First-principles data

Q: What does r²SCAN+rVV10 shifted to the HSE06 gap give for C12H9ClN4OS (P-1, no. 2)?
A: The direct-transition absorption onset at α = 1 × 10⁴ cm⁻¹ is 3.13 eV, the theoretical onset–gap separation (E_onset − E_gap) is 0.03 eV, the direct-transition absorption onset at α = 10 × 10⁴ cm⁻¹ is 3.70 eV, the direct-transition absorption coefficient α(589 nm) is 0.00 per μm and the theoretical maximum power conversion efficiency of a 0.5 μm thick solar cell from direct absorption is 2.0 %.

Q: What does HSE06 give for Sr2IBrF2 (P4mm, no. 99)?
A: The theoretical Eg^dir is 5.74 eV, the theoretical band gap with SOC is 5.40 eV and the theoretical SOC-corrected minimum direct gap is 5.40 eV.

Task: estimate the r²SCAN+rVV10 result for Rh3PdSe8 (C2/m, no. 12).
Answer: number of electrons in occupied 4d states per Pd atom 8.7, occupied Pd 4d band center relative to the Fermi level -3.72 eV, number of electrons in occupied 4d states per Rh atom 7.9, occupied Rh 4d band center relative to the Fermi level -2.55 eV, number of electrons in occupied 4p states per Se atom 4.2 and occupied Se 4p band center relative to the Fermi level -3.27 eV

Task: estimate the r2SCAN result for Rh4NiFe3 (Pmmm, no. 47).
Answer: free-carrier plasma frequency 5.03 eV, Fermi-surface rms average of vF 4.44 ×10⁵ m/s, interconnect figure of merit ρλ 12.9 ×10⁻¹⁶ Ω m², minimum plasma frequency 4.74 eV, maximum plasma energy ħω_p 5.23 eV and resistivity–mean free path product along the best axis 11.5 ×10⁻¹⁶ Ω m²

Q: What does r²SCAN+rVV10 give for Np3NaRb3S8 (R-3m, no. 166)?
A: The number of electrons in occupied 4p states per Rb atom is 6.0, the normalized first moment of the occupied Rb 4p projected density of states about the VBM is -10.73 eV, the number of electrons in occupied 6d states per Np atom is 2.3, the number of electrons in occupied 5f states per Np atom is 3.9, the normalized first moment of the occupied Np 5f projected density of states about the VBM is -0.72 eV and the number of electrons in occupied 3p states per S atom is 4.7.

Task: estimate the r2SCAN result for AlAu2Ca8 (C2/m, no. 12).
Answer: mean Bader effective charge QB of Ca 1.17 e, mean Bader effective charge QB of Au -3.18 e and mean Bader effective charge QB of Al -3.03 e

Q: What does r2SCAN give for Cu2IrLa8 (C2/m, no. 12)?
A: The abs. cross section per particle volume (small sphere in water, 400–700 nm) is 18 μm²/μm³ and the abs. cross section per particle volume (small sphere in water, 700–1350 nm) is 3.8 μm²/μm³.

Q: What does r2SCAN give for SrAg3Ti4O12 (Im-3)?
A: The energy above the hull (EAH) is 26 meV atom⁻¹, the cohesion energy is 5.54 eV/atom and the density ρ is 5.98 g/cm3.

Task: estimate the r²SCAN+U result for WRb2F6 (P-3m1, no. 164).
Answer: avg. spin mag. moment per W (own + induced) 2 Bohr magnetons

Task: estimate the r²SCAN+U result for BaMoB2O6 (P-1, no. 2).
Answer: largest sphere-integrated spin magnetisation 1.13 Bohr magnetons

Task: estimate the r2SCAN result for ZnIrRhZr (F-43m, no. 216).
Answer: elastic stiffness constant C11 278 GPa, elastic stiffness constant C12 169 GPa and elastic stiffness constant C44 100 GPa

Task: estimate the r2SCAN result for CrV2Si (P42/mmc, no. 131).
Answer: V 3d projected DOS at the Fermi level (states/eV per V atom) 0.67, Cr 3d projected DOS at the Fermi level (states/eV per Cr atom) 0.52 and Si 3p projected DOS at the Fermi level (states/eV per Si atom) 0.065